Simulation summary

Calculations on a neutral yttrium vacancy (V_{Y}) in YRh2Zn3 in P6/mmm, No. 191 (supercell size: 36 atoms) with HSEsol yield a near-Fermi-level density of states (DOS, window half-width ≈ 0.4 eV) of 0.379 states/eV per atom.
Calculations on Ga substituting for B (site 4 of 4) in W3CrB4 in P1 (1 in 16) with HSE06 yield a near-Fermi-level density of states (DOS, window half-width ≈ 0.4 eV) of 0.288 states/eV per atom.
With PBEsol, we obtain for a bromine atom occupying a sulfur lattice site (Br_{S}) (6-fold site) in Nb3S4 in P6_3/m, No. 176 (12.5% Br doping) a near-Fermi-level density of states (DOS, window half-width ≈ 0.4 eV) of 0.389 states/eV per atom.
Calculations on a tin atom occupying a bismuth lattice site (Sn_{Bi}) in LaCu2BiO2Te2 in P4mm, No. 99 (1 in every 4 substituted) with PBEsol yield a near-Fermi-level density of states (DOS, window half-width ≈ 0.4 eV) of 0.185 states/eV per atom.